Calculated properties

formula	space group	theory	result
Ti2IrPdCu2Ga2	P-4m2	DFT (r2SCAN)	unscreened plasma energy of free electrons 3.07 eV; lowest plasmon 15.18 eV; sunlight absorbed by an opaque piece 49 %; daylight through a 10 nm film 26 %; width of hyperbolic range 0.00 eV; mean interband ε2 from 800 to 2500 nm 21
La2Au6Si3	P-62m	DFT (r2SCAN)	bulk modulus 105 GPa
LaInAl	Pnma	DFT (r2SCAN)	quadrupole coupling size (In) 133 MHz; highest NQR line (In) 22.1 MHz; field gradient Vzz (Al) 1.43 ×10²¹ V/m²; field gradient's asymmetry (Al) 0.25; quadrupole coupling size (Al) 5.07 MHz; highest NQR line (Al) 1.50 MHz
Ca5Pt	Pnma	DFT (r2SCAN)	electrons per atom (filled shells, Pt 5d) 9.5; band centre from the Fermi level (filled shells, Pt 5d) -3.18 eV
Zr5CoAu2	Pbam	DFT (r2SCAN)	volume 20 Å³/atom
NbW3	Fm-3m	DFT (r2SCAN)	unscreened plasma energy of free electrons 7.20 eV; lowest plasmon 15.25 eV; plasmonic quality −ε1/ε2 at 633 nm 0.20; sunlight absorbed by an opaque piece 36 %; daylight through a 10 nm film 21 %; mean interband ε2 from 800 to 2500 nm 32
KPrCr2O8	P-3m1	DFT (r2SCAN)	formation energy -2.3 eV/atom
Pd2AuSi4	R-3m	DFT (r2SCAN)	absorption of a small sphere in water (400 to 700 nm) 17 μm²/μm³; absorption of a small sphere in water (700 to 1350 nm) 5.0 μm²/μm³
Ba3Ti2O7	Fmm2	r2SCAN shifted to the HSE06 gap	onset of direct absorption at 1 per μm 4.14 eV; calculated onset above band gap 0.27 eV; onset of direct absorption at 10 per μm 4.49 eV; direct absorption at 589 nm 0.00 per μm; efficiency of an ideal solar cell 0.5 μm thick by direct absorption 0.0 %
YMg11Zn	C2/m	DFT (r2SCAN)	mean Bader basin volume (Y) 22.8 Å³; mean Bader basin volume (Mg) 14.8 Å³; mean Bader basin volume (Zn) 63.6 Å³
MgTi2Rh3	P4/mmm	DFT (r2SCAN)	plasma frequency 3.48 eV; rms Fermi velocity 3.43 ×10⁵ m/s; resistivity times mean free path 14.8 ×10⁻¹⁶ Ω m²; lowest plasma frequency 1.98 eV; highest plasma frequency 4.03 eV; resistivity times mean free path along best axis 11.0 ×10⁻¹⁶ Ω m²
ScW2Al4	I4/mmm	DFT (r2SCAN)	states at the Fermi level 0.41 per eV per atom
Ti4NbRu3	Pmmm	DFT (r2SCAN)	unscreened plasma energy of free electrons 5.19 eV; least unscreened plasma energy over polarisations 4.19 eV; lowest plasmon 11.04 eV; sunlight absorbed by an opaque piece 39 %; daylight through a 10 nm film 13 %; width of hyperbolic range 0.00 eV
CuCrTiS4	Pnma	r2SCAN shifted to the HSE06 gap	refractive index at 589 nm (along a) 3.68; refractive index at 589 nm (along b) 3.44; refractive index at 589 nm (along c) 3.65
ScPd2Ag	P4/mmm	DFT (r2SCAN)	mean Bader basin volume (Sc) 10.2 Å³; mean Bader basin volume (Pd) 18.8 Å³; mean Bader basin volume (Ag) 17.3 Å³
Ti6ZnAl3	P21/m	DFT (r2SCAN)	mean Bader charge (Ti) 0.61 e; mean Bader charge (Zn) -0.94 e; mean Bader charge (Al) -0.92 e
La2NiRh3Sn4	P-4m2	DFT (r2SCAN)	formation energy -0.7 eV/atom
LaIrSb2	Cmmm	r2SCAN+rVV10	elastic constant (C44) 104 GPa; elastic constant (C55) 13.4 GPa; elastic constant (C66) 20.3 GPa
BaPtSi2	Pmmn	DFT (r2SCAN)	shear modulus 30.8 GPa; Young's modulus 81.2 GPa; Poisson ratio 0.32; density 7.15 g/cm³; hydrostatic bulk modulus 71.7 GPa; universal anisotropy index 2.8
C16H13N3O3	R3	r2SCAN+rVV10	electron effective mass 3.20 m_e
Ta5Nb6Pt	Immm	DFT (r2SCAN)	elastic constant (C11) 254 GPa; elastic constant (C12) 155 GPa; elastic constant (C13) 174 GPa; elastic constant (C22) 281 GPa; elastic constant (C23) 158 GPa; elastic constant (C33) 273 GPa
Ba3Rh2O9	R-3c	DFT (r2SCAN)	bulk over shear modulus 2.26; longitudinal sound speed 4.49 km/s; transverse sound speed 2.37 km/s; mean sound speed 2.65 km/s; Debye temperature 325 K; minimum lattice thermal conductivity 0.87 W/(m K)
Au3Sb	Pnma	DFT (r2SCAN)	formation energy 0.0 eV/atom
LaSi5	C2/m	DFT (r2SCAN)	volume 21 Å³/atom